Simulation summary

compound  symmetry  system  theory  remark  result
CaBAs  C2/m  -  PBEsol  -  computed band-gap energy 0.00 eV
HfZr2N3  Cmcm  ε_biax = -2% in the (001) plane  PBEsol  -  longest center-to-vertex distance in the N coordination polyhedron 2.287 Å; out-of-plane strain normal to (001) 0.835 %
cubic lead titanate  -  -  AM05  doubtful  electron effective mass 0.65 m_0
La2BiNiO6  P4/mmm  -  LDA+U  doubtful  highest spin moment of any atom 1.714 μ_B